First-principles data

HSE06 run on Ba2ZrTiN4 in I-4 finished: calculated band gap = 3.04 eV
r²SCAN run on SrAu2AgAl2 in P-3m1 finished: volume = 21.2 Å³/atom
PBEsol run on FeRhPt₄ in Amm2, on the lattice of FeRhNi4 finished: mean distance to the nearest neighbour = 2.477 Å, mean distance from the Pt site to its 12 nearest neighbours = 2.513 Å
PBEsol run on Hf2ZrVN4 in P3m1 finished: volume = 10.8 Å³/atom
HSEsol run on ordered AgPbBr₀.₅Cl₂.₅ in Cm finished: calculated band gap = 3.57 eV
r²SCAN run on TlGeSbBr6 in P312 finished: hole mass (harmonic mean over directions) = 0.555 m_e
PBEsol run on Cs₂KWF₆ in Fm-3m finished: formation energy = -2.38 eV/atom
LDA run on ZrTi₂Ag in P4/mmm finished: volume = 17.4 Å³/atom